r2SCAN+rVV10 gives a 6-atom Al cluster on bare β-Si3N4(0001) (unreacted with the surface) (remark: this method missed its lab check; the surface is metastable, as it has a lower form; the flat form isn't level) an energy of the heaped or upright form less the flat-lying form of 0.68 eV.
DFT-r2SCAN gives a Ga atom (bonded to 5 O; 3.24 Å from the defect) at interstitial H (charge -1; as a hydroxyl; nearest metals In at 2.5 Å, In at 2.7 Å, Ga at 2.9 Å, In at 3.0 Å and Ga at 3.0 Å) in low-density amorphous structure of InGaZnO4 at 5.53 grams per cubic centimetre (remark: not checked against measurements; a learned potential made the glass; it may ionize in a larger cell; metals trap two of the electrons, and in HSE06 such forms are almost never as stable as charge +1; without the cell's charged background, about 0.2 eV higher per unit of positive charge; with the core hole its sign may differ) an initial-state Ga 1s core-level binding energy shift relative to the Ga average in the defect-free film of -0.33 eV and an initial-state Ga 1s core-level shift (CLS) from the same atom's binding energy in the pristine structure of 0.13 eV.
scalar-relativistic PBE0 predicts that an isolated neutral Pt–Bi atom pair (head-on approach along the lowest potential curve found, at the stated c.m. energy) (remark: not checked against measurements) has an internuclear separation at closest approach for E = 300 eV of 1.063 angstrom, an internuclear separation at closest approach for E = 1000 eV of 0.807 angstrom and an internuclear separation at closest approach for E = 3000 eV of 0.604 angstrom.
one-shot HSE06 on r2SCAN+rVV10 orbitals and geometries gives a freestanding (110)-oriented film of rocksalt MgO (Fm-3m, 16 cation layers thick) (without adsorbed species) (remark: not checked against measurements; the k-mesh can miss a band edge) an electron affinity from the bulk CBM, averaged over both surfaces of 0.01 eV.
scalar-relativistic r2SCAN predicts that an isolated neutral Cl–Cs atom pair (lowest state found, referenced to the free atoms) (remark: not checked against measurements) has an interatomic potential at 1.2 Å of 85.30 eV, an interatomic potential at 1.3 Å of 58.35 eV, an interatomic potential at 1.4 Å of 39.86 eV, an interatomic potential at 1.5 Å of 27.26 eV, an interatomic potential at 1.6 Å of 18.54 eV and an interatomic potential at 1.8 Å of 7.533 eV.
ωB97M-V without VV10//ωB97X-D3(BJ) predicts that gaseous Zr(OiPr)2 (name: diisopropoxozirconium) (remark: not checked against measurements; a ground state's spin is unsure; spin-contaminated) has an α_iso (static, electronic) of 25.6 Å³.
PBE0-D3(BJ)//ωB97X-D3(BJ) gives the gas-phase dissociative electron attachment e⁻ + BH2(NH2) → BH2⁻ + NH2 (remark: not checked against measurements; a ground state's spin is unsure) a 0 K thermochemical threshold energy of 5.55 eV.
r2SCAN + SOC gives HfOsGe [P-62m, #189] (at the r2SCAN equilibrium geometry) a mean Fermi velocity v_F of 5.30 ×10⁵ m/s.